rutile GeO2, Fe atom occupying a Ge lattice site, charge +1, spin 3/2, about D2h symmetry, nucleus: Ge with 6 O at 1.87 to 1.97 Å, 3.47 Å from the atom with the most spin, mean of 4 alike; hybrid DFT (HSE06) (remark: the isotropic part lacks core polarization); smallest-magnitude principal value of the ⁷³Ge hyperfine tensor -0.65 MHz; intermediate-magnitude principal value of the ⁷³Ge hyperfine tensor -0.68 MHz; ⁷³Ge A-tensor eigenvalue of largest magnitude -0.91 MHz
Ge, substitutional Cr, at the measured lattice, charge -1, spin 3/2, about C3v symmetry, nucleus: Ge with 4 Ge at 2.43 to 2.46 Å, 3.96 Å from the atom with the most spin, mean of 3 alike; hybrid DFT (HSE06) (remark: may be spin-contaminated; sensitive to the k-mesh; rough, as it's sensitive to the k-mesh; the isotropic part lacks core polarization); smallest-magnitude principal value of the ⁷³Ge hyperfine tensor -2.35 MHz; intermediate-magnitude principal value of the ⁷³Ge hyperfine tensor -2.82 MHz; ⁷³Ge A-tensor eigenvalue of largest magnitude -2.82 MHz